Calculated properties

1. MnRuO3 (R3c), biaxial ε_∥ = +2%, (0001) plane: PBE magnetic moment per atom 0.6 μB/atom
2. NbW (Pm-3m), at 12 GPa: PBE average volume per atom 16 Å^3/atom